First-principles data

We ran LC-ωPBE-D3(BJ)/SMD//B3LYP-D4 on the cleavage of the In–O bond by HCl in water for the In(OH)$_{2}$(H$_{2}$O)-OIn(OH)$_{2}$(H$_{2}$O) cluster model of In$_{2}$O$_{3}$ (with 3 extra waters treated explicitly, 1 mol L⁻¹ preassembled etchant, metal first coordinates the incoming group) (remark: this method missed its lab check; includes the metal's uptake of water; the metal may hold too few waters; forms with a further bridge, which can be much lower, were left out) and found that its Gibbs free energy of the reactant complex relative to the separated reactants at 25 °C is -75.2 kJ/mol, its Gibbs energy of activation Δ‡G for TS1 measured from the isolated reactants (formation of the In-Cl bond, 25 °C) is -61.4 kJ/mol, its ΔG(INT) relative to isolated reactants (bond unbroken, new metal-bound group other than H₂O, T = 25 °C) is -100.9 kJ/mol, its ΔG(TS2, In–O cleavage + H transfer) vs. separated reactants at 25 °C is -69.7 kJ/mol and its G$_{rel}$ of the product complex (25 °C, reference: infinitely separated reactants) is -80.4 kJ/mol.

When the reaction Mg(CH3)2* → Mg vacancy + Mg(CH3)2(g) at a top Mg atom (originally bonded to 5 F) on MgF2(110) (1.58 nm² cell) is calculated with HSE06-D3(BJ)//r²SCAN+rVV10 (remark: not checked against measurements), the desorption energy of the volatile etch product is 3.04 eV.

When a H–Hf defect pair (H$_\text{i}$–Hf$_\text{Si}$) in α-quartz silica [P3$_{2}$21, #154] (charge 0, spin 1/2, about C1 symmetry, nucleus: H with 6 O at 2.30 to 2.53 Å and 1 Hf at 2.34 Å, part of the defect and with the most spin) is calculated with HSE06 (remark: this charge is never the stable one), the weakest principal component of the ¹H hyperfine interaction is 1391 MHz, the intermediate-magnitude principal value of the ¹H hyperfine tensor is 1393 MHz and the ¹H HFC A$_{zz}$ (principal value of largest magnitude) is 1407 MHz.

We ran optB86b-vdW on a parallel bilayer of MoSe2 in AbA BcB stacking (under a vertical pressure of 8 GPa, sites lettered from the bottom, anions in capitals) (remark: not checked against measurements) and found that its absolute VBM position (referenced to the vacuum above) is -4.857 eV and its CBM vs. vacuum (top surface) is -4.179 eV.

We ran HSE06 on a Si vacancy near the interface of SiO2 on 4H-SiC(11-20) (at a depth of 2.2 Å in the 4H-SiC from interface 2, site bound to 4 C) (remark: one site in one model; the defect moves or rebonds away from this site) and found that its M$_{tot}$ (spin) for charge state +2 is 0.00 μB and its shortest C-C distance across the vacancy in charge state +2 is 1.51 Å.

When the product complex of the gas-phase reaction CoCp(CO)2 + Si(NH2)4 → Co(NH2)(CO)2 + Si(NH2)3(cyclo[CHCHCHCHCH]) (singlet; second reactant: a molecular model of an amino group; surface modeled: silicon nitride) is calculated with r²SCAN-D4//ωB97X-D3(BJ) (remark: not checked against measurements), the H − H(separated reactants) at 298 K is 135.8 kJ/mol.

When butylamine adsorbed on a-Si$_{3}$N$_{4}$ with 4.3 NH$_{2}$/nm² and 4.3 NH/nm² (cell footprint 1.16 nm², gas pressure set to 10 Pa) is calculated with transition-state theory on ωB97M-V//r²SCAN+rVV10 (remark: not checked against measurements; one patch of a glass that a learned potential made; the slab has a lower form), the log10 of the equilibrium site occupancy (fraction of sites) by the intact molecule at 250 °C, neglecting reactions is -6.5.

We ran LAK on r²SCAN geometries on a Zn atom (bonded to 5 O at 1.93 to 2.15 Å) in amorphous In-Ga-Zn oxide (In:Ga:Zn = 1:1:2) (defect-free, quenched sample 6) (remark: such values missed their lab check; a learned potential made the glass) and found that its C_Q(⁶⁷Zn) is -10.4 MHz.

We ran ωB97M(2)//PBE0-D3(BJ) on the gas-phase reaction NbF4(hmds) → NbF4 + hmds (hmds: bis(trimethylsilyl)amido) (remark: not checked against measurements) and found that its BDE_298 is 391.4 kJ/mol.

We ran rev-vdW-DF2 on r²SCAN+rVV10 geometries on the reaction Si-H + HCl → Si-Cl + H2 of one molecule with one Si-H bond in hydrogenated amorphous SiCN with 39 atomic percent hydrogen (simulated as Si$_{36}$N$_{22}$C$_{28}$H$_{54}$) (local environment of one typical 1.5 Å bond: 1 H, 1 N and 2 C around the attacked Si, 1 Si on the leaving H) (remark: barely checked against measurements; the glass is a bond-switching model; probably about 0.2 eV too low, to judge by coupled cluster on molecules) and found that its saddle-point energy (isolated molecule + pristine glass taken as zero) is 0.93 eV and its barrier to reaction from the molecule's energetically most favourable state beside the bond is 1.39 eV.

When the asymmetric 33.6° grain boundary (-2 -13 5)/(-3 -3 2) (Σ33) in fcc Ir is calculated with r²SCAN (remark: not checked against measurements), the grain-boundary energy γ$_{GB}$ is 1.93 J/m2.

When a single H adatom on clean tetragonal W$_{2}$N(001) (β-Mo$_{2}$N structure) is calculated with RPBE (remark: the same calculation in r2SCAN+rVV10 missed its lab check on barriers; the surface is metastable, as it has a lower form), the lowest hopping diffusion barrier is 0.425 eV.